Computed values

r²SCAN run on Sn6Co3NiTe6 (space group R-3) finished: maximum on-site magnetic moment = 0.73 Bohr magnetons, spontaneous magnetization = 0.03 T, abs(P(E_F)) = 99 %, energy advantage of parallel spin alignment over the best alternative arrangement = 19 meV per magnetic atom
r2SCAN+U run on IrTi3O8 (space group P-421m) finished: maximum on-site magnetic moment = 0.42 Bohr magnetons
r2SCAN+U run on NiAl4GeO9 (space group P-1) finished: maximum on-site magnetic moment = 1.67 Bohr magnetons, spontaneous magnetization = 0.00 T, energy advantage of parallel spin alignment over the best alternative arrangement = -1 meV per magnetic atom
HSE06 run on RhCu2SiS4 (space group I-42m) finished: maximum on-site magnetic moment = 1.68 Bohr magnetons, spontaneous magnetization = 0.00 T, energy advantage of parallel spin alignment over the best alternative arrangement = -75 meV per magnetic atom
HSE06 run on AlGaGd2O6 (space group P21/c) finished: maximum on-site magnetic moment = 6.87 Bohr magnetons, spontaneous magnetization = 0.00 T, energy advantage of parallel spin alignment over the best alternative arrangement = -1 meV per magnetic atom
r2SCAN+U run on FeSrSi4O10 (space group P4/ncc) (remark: the magnetic order is undecided) finished: maximum on-site magnetic moment = 3.45 Bohr magnetons, spontaneous magnetization = 0.21 T, energy advantage of parallel spin alignment over the best alternative arrangement = 0.0 meV per magnetic atom
r²SCAN run on SnPdTh (space group Pnma) (remark: the magnetic order is undecided) finished: maximum on-site magnetic moment = 0.07 Bohr magnetons, spontaneous magnetization = 0.03 T, abs(P(E_F)) = 41 %
r²SCAN run on FeMn2 (space group I4/mmm) finished: maximum on-site magnetic moment = 3.52 Bohr magnetons, spontaneous magnetization = 0.00 T, abs(P(E_F)) = 0.00 %